When Hf₂Ti₃N₅ (Immm) is calculated with DFT (LDA), the density of states within about 0.4 eV of the Fermi level is 0.368 states/eV per atom. When CuAl2 (P-3m1) is calculated with DFT (PBEsol), the density of states within about 0.4 eV of the Fermi level is 0.253 states/eV per atom. We ran r²SCAN+rVV10 on TaNbW₂Se₃S₅ (Pm) and found that its density of states within about 0.4 eV of the Fermi level is 0.325 states/eV per atom. When aluminum substituting for tungsten (site 2 of 2) in W₂MoVS₈ (Pmm2) (1 in every 4 substituted) is calculated with DFT (LDA), the density of states within about 0.4 eV of the Fermi level is 0.357 states/eV per atom, the net spin moment of the cell is 0.002 μB and the largest spin moment on one atom is 0.001 μB. We ran DFT (r2SCAN) on lead substituting for tin in Sr₂RuSnO₆ (I4/m) (1 in every 4 substituted) and found that its density of states within about 0.4 eV of the Fermi level is 0.207 states/eV per atom, its spin polarisation near the Fermi level is -78.56 %, its net spin moment of the cell is 8.07 μB and its largest spin moment on one atom is 1.141 μB. We ran rev-vdW-DF2 on a neutral S vacancy in NbMoS2Se2 (P-6m2) (24-atom cell) and found that its density of states within about 0.4 eV of the Fermi level is 0.307 states/eV per atom. We ran DFT (PBEsol) on tin substituting for aluminum (11-fold site) in Ti₂NbAl₃ (P3̄m1) (1 in every 18 substituted) and found that its density of states within about 0.4 eV of the Fermi level is 0.662 states/eV per atom. When boron substituting for carbon in Si₉C (R3m) (1 in every 4 substituted) is calculated with GFN1-xTB (tight binding), the density of states within about 0.4 eV of the Fermi level is 0.119 states/eV per atom. When a neutral tungsten monovacancy in NbWS₃Te (P3m1) (calculated in a cell of 24 atoms) is calculated with rev-vdW-DF2, the density of states within about 0.4 eV of the Fermi level is 0.805 states/eV per atom. We ran DFT (PBEsol) on a neutral selenium-on-indium antisite defect (next to 4 Se and 2 Te) in In₂TeSe (P4/mmm) (calculated in a cell of 32 atoms) and found that its density of states within about 0.4 eV of the Fermi level is 0.383 states/eV per atom. We ran GFN1-xTB (tight binding) on a sheet of titanium(IV) selenide (TiSe₂) (biaxial strain ε∥ = +3%) and found that its density of states within about 0.4 eV of the Fermi level is 1.041 states/eV per atom. We ran vdW-DF on lead substituting for tin in MnCoSn₂ (Fm3̄m) (6.25% Pb substitution) (remark: not the ground state) and found that its density of states within about 0.4 eV of the Fermi level is 1.123 states/eV per atom, its spin polarisation near the Fermi level is -43.21 %, its net spin moment of the cell is 23.05 μB and its largest spin moment on one atom is 2.804 μB. When carbon substituting for boron (site 2 of 3) in ThTiB₄ (Cmmm) (12.5% C substitution) is calculated with DFT (PBEsol), the density of states within about 0.4 eV of the Fermi level is 0.269 states/eV per atom. When iridium(IV) oxide (IrO₂) (Cmmm) (at a (110) biaxial strain of +1%) is calculated with DFT (PBE), the density of states within about 0.4 eV of the Fermi level is 0.479 states/eV per atom. We ran LAK on Si2GeSn (P3m1) and found that its density of states within about 0.4 eV of the Fermi level is 0.065 states/eV per atom. When P substituting for Se (next to 3 Mo) in SnMoSe4 (P-6m2) (1 in 16) is calculated with DFT (LDA), the density of states within about 0.4 eV of the Fermi level is 0.361 states/eV per atom. When ZrWS3Se (P3m1) is calculated with GFN1-xTB (tight binding) (remark: doubtful: it relaxed to a cell whose proportions differ from the given one's by over 8%), the density of states within about 0.4 eV of the Fermi level is 0.285 states/eV per atom. We ran DFT (PBEsol) on carbon substituting for nitrogen in rocksalt titanium(III) nitride (Fm3̄m) (1 in every 16 substituted) and found that its density of states within about 0.4 eV of the Fermi level is 0.391 states/eV per atom. We ran DFT (r2SCAN) on a neutral Ba vacancy in BaAl4 (I4/mmm) (45-atom cell) and found that its density of states within about 0.4 eV of the Fermi level is 0.259 states/eV per atom. When Ti₄AuZn (C2/m) is calculated with DFT (PBEsol), the density of states within about 0.4 eV of the Fermi level is 0.756 states/eV per atom. We ran DFT (PBEsol) on a neutral copper monovacancy in copper thiochromite (CuCr₂S₄) (I4₁/amd) (calculated in a cell of 28 atoms) and found that its density of states within about 0.4 eV of the Fermi level is 0.422 states/eV per atom, its spin polarisation near the Fermi level is 76.11 %, its net spin moment of the cell is 19.12 μB and its largest spin moment on one atom is 2.355 μB. We ran DFT (r2SCAN) on SrPd₂AsP (I4mm) and found that its density of states within about 0.4 eV of the Fermi level is 0.411 states/eV per atom. When a neutral oxygen monovacancy (next to 3 Al and 1 Cu) in MgCuAl₄O₈ (F4̄3m) (calculated in a cell of 28 atoms) is calculated with DFT (PBEsol) (remark: doubtful: the average over energy may be far from the value at the Fermi level itself, and can even change the other way), the density of states within about 0.4 eV of the Fermi level is 0.099 states/eV per atom. We ran DFT (PBEsol) on silver substituting for platinum in pyrite-type platinum dibismuthide (Pa3̄) (12.5% Ag substitution) and found that its density of states within about 0.4 eV of the Fermi level is 0.418 states/eV per atom. When Ag₃Cu₃In₂ (Pmm2) is calculated with DFT (PBEsol), the density of states within about 0.4 eV of the Fermi level is 0.270 states/eV per atom. We ran revTPSS on NbWSSe₃ (P3m1) (remark: doubtful) and found that its density of states within about 0.4 eV of the Fermi level is 0.401 states/eV per atom. When PdIn (Pm3̄m) is calculated with WC, the density of states within about 0.4 eV of the Fermi level is 0.343 states/eV per atom. We ran PW91 on W2CoNi (Pmmm) and found that its density of states within about 0.4 eV of the Fermi level is 0.745 states/eV per atom. We ran DFT (PBEsol) on Ti₄C₃N (Pm3̄m) and found that its density of states within about 0.4 eV of the Fermi level is 0.248 states/eV per atom. We ran DFT (LDA) on RuZnB₄ (Pmm2) and found that its density of states within about 0.4 eV of the Fermi level is 0.371 states/eV per atom. When a neutral In vacancy in InBPAs (P3m1) (36-atom cell) is calculated with DFT (PBE), the density of states within about 0.4 eV of the Fermi level is 0.145 states/eV per atom. We ran DFT (PBE) on arsenic substituting for germanium (site 2 of 2) in SnSi₄C₃Ge₂ (Cm) (1 in every 6 substituted) and found that its density of states within about 0.4 eV of the Fermi level is 0.189 states/eV per atom.